First-principles data

Formula & Space group & Case & Functional & Remark & Result \\
\hline
BaHgPb intermetallic & C2/m & (001) in-plane biaxial strain of +1.5% & SevenNet-0 (machine-learned potential) & - & total energy per atom referenced to zero strain 1.741 meV per atom; mean biaxial stress (tension positive) 0.512 GPa \\
RuCoNi2Si8 (ruthenium cobalt nickel silicide) & Cmmm & (001) in-plane biaxial strain of +1.5% & PET-OMat-S (machine-learned potential) & - & total energy per atom referenced to zero strain 3.520 meV per atom; mean biaxial stress (tension positive) 2.540 GPa \\
ScTaNb2Mn2 & Imm2 & -3% biaxial strain in the (001) plane & SevenNet-0 (machine-learned potential) & - & total energy per atom referenced to zero strain 11.58 meV per atom; mean biaxial stress (tension positive) -3.617 GPa \\
ScGe2SbTe5 & P3m1 & (0001) in-plane biaxial strain of +1% & rev-vdW-DF2 & - & total energy per atom referenced to zero strain 1.432 meV per atom; mean biaxial stress (tension positive) 0.808 GPa \\
hexagonal BaTiO3 & - & (0001) in-plane biaxial strain of -2% & rigid-ion Morse (force field) & - & total energy per atom referenced to zero strain 11.11 meV per atom; mean biaxial stress (tension positive) -6.947 GPa \\
NiCu & Pmmn & +1.5% biaxial strain in the (001) plane, other dimensions held & MACE-MPA-0 (machine-learned potential) & - & total energy per atom referenced to zero strain 5.398 meV per atom; mean biaxial stress (tension positive) 4.864 GPa \\
Cr3SiO8 & Pmmm & +0.8% strain applied along the [001] axis & PET-OMat-S (machine-learned potential) & - & total energy per atom referenced to zero strain 0.729 meV per atom; uniaxial stress (tension positive) 3.147 GPa \\
Co3Ni3Sn4TeS3 & Cm & -0.8% strain applied along the [010] axis & PET-OMAD-S (machine-learned potential) & - & total energy per atom referenced to zero strain 0.334 meV per atom; uniaxial stress (tension positive) -0.843 GPa \\
Ag2TaNbO6 (silver tantalum niobium oxide) & R3 & biaxially strained by +3% in the (0001) plane, cell otherwise fixed & PET-MAD-S 1.6 (machine-learned potential) & - & total energy per atom referenced to zero strain 21.53 meV per atom; mean biaxial stress (tension positive) 8.615 GPa \\
Ga4P3N & Cm & (010) in-plane biaxial strain of +2.4% & SevenNet-l3i5 (machine-learned potential) & - & total energy per atom referenced to zero strain 9.220 meV per atom; mean biaxial stress (tension positive) 3.270 GPa \\
ordered Si0.5Ge0.5 & P21/m & biaxially strained by +2.4% in the (001) plane, cell otherwise fixed & GGA-PBEsol & - & total energy per atom referenced to zero strain 14.77 meV per atom; mean biaxial stress (tension positive) 4.393 GPa \\
MgZnSiO4 & C2/m & -1% strain applied along the [010] axis & rigid-ion Morse (force field) & - & total energy per atom referenced to zero strain 0.248 meV per atom; uniaxial stress (tension positive) -0.758 GPa \\
NaLi2CuO2 & I4mm & -1.5% biaxial strain in the (001) plane & GGA-PBEsol & - & total energy per atom referenced to zero strain 1.772 meV per atom; mean biaxial stress (tension positive) -1.388 GPa \\
Cd3MgZn2O6 (cadmium magnesium zinc oxide) & P31m & +0.5% strain applied along the [11-20] axis & r²SCAN & - & total energy per atom referenced to zero strain 0.091 meV per atom; uniaxial stress (tension positive) 0.397 GPa \\
BiSb3Se3Te3 & - & isolated sheet, +3% in-plane uniaxial strain perpendicular to the shortest lattice vector, other dimensions fixed & GGA-PBEsol & - & total energy per atom referenced to zero strain 4.815 meV per atom; uniaxial membrane stress (negative in compression) 1.675 N/m \\
ordered Ge0.25Si0.75 & P2/m & (100) in-plane biaxial strain of -0.8% & GFN1-xTB (tight binding) & - & total energy per atom referenced to zero strain 1.557 meV per atom; mean biaxial stress (tension positive) -1.386 GPa \\
Ta3NbO10 & Pm & +3.6% biaxial strain in the (001) plane, other dimensions held & DFT-LDA & - & total energy per atom referenced to zero strain 6.845 meV per atom; mean biaxial stress (tension positive) 1.568 GPa \\
WS2 (tungsten sulfide) & P63/mmc & +2% strain applied along the [11-20] axis & GGA-PBE & doubtful: it includes the strain energy of another functional's geometry & total energy per atom referenced to zero strain -0.450 meV per atom \\
Ti4CN3 & P4/mmm & -2% strain applied along the [001] axis & GFN1-xTB (tight binding) & - & total energy per atom referenced to zero strain 3.518 meV per atom; uniaxial stress (tension positive) -6.395 GPa \\
ZnBiF6 (zinc bismuth fluoride) & R-3 & -1.2% strain applied along the [0001] axis & PET-MAD-S 1.6 (machine-learned potential) & doubtful: it relaxed to a cell whose proportions differ from the given one's by over 8% & total energy per atom referenced to zero strain 0.257 meV per atom; uniaxial stress (tension positive) -0.481 GPa \\
ordered Cd0.5Zn0.5O & P3m1 & biaxially strained by +1.5% in the (10-10) plane, cell otherwise fixed & SevenNet-l3i5 (machine-learned potential) & - & total energy per atom referenced to zero strain 5.059 meV per atom; mean biaxial stress (tension positive) 3.585 GPa \\
ordered Sn0.125Si0.375Ge0.5 & Amm2 & +2.4% uniaxial deformation along [010], cell otherwise fixed & GGA-PBEsol & - & total energy per atom referenced to zero strain 5.249 meV per atom; uniaxial stress (tension positive) 3.102 GPa \\
Pb6Sn2Se3Te5 & Amm2 & (001) in-plane biaxial strain of +0.5% & GFN1-xTB (tight binding) & - & total energy per atom referenced to zero strain 1.274 meV per atom; mean biaxial stress (tension positive) 1.470 GPa \\
ferroelectric orthorhombic HfO2 & - & -1.6% strain applied along the [010] axis & PET-MAD-S 1.6 (machine-learned potential) & - & total energy per atom referenced to zero strain 3.083 meV per atom; uniaxial stress (tension positive) -5.436 GPa \\